First-principles data

formula	space group	method	density of states N(E) averaged over approximately E<sub>F</sub> ± 0.2 eV [states/eV per atom]	electron spin polarization in an energy window around E<sub>F</sub> [%]	largest atomic spin magnetic moment [μ_B]
CrRuCo4Al2	R-3m	r2SCAN+rVV10	0.349	91.32	1.965